Calculations on Mn<sub>2</sub>FeNiCu (Cmmm) with r²SCAN yield a largest atom-resolved magnetic moment of 3.63 μB, a net magnetization of 0.00 T, a spin polarization ratio at the Fermi energy (absolute value) of 0.0 % and a ferromagnetic stabilization energy relative to the lowest competing magnetic order of -69.9 meV per magnetic atom.
With r2SCAN+rVV10, we obtain for FeGa4As4Se (Cm) a largest atom-resolved magnetic moment of 3.23 μB, a net magnetization of 0.00 T and a ferromagnetic stabilization energy relative to the lowest competing magnetic order of -97.6 meV per magnetic atom.